Calculated properties

When rock-salt EuS in Fm3̄m, cubic (U: 6.6, valence: 2) is calculated with r2SCAN+U, the r2SCAN+U bandgap with 4f electrons treated as valence is 0.94 eV.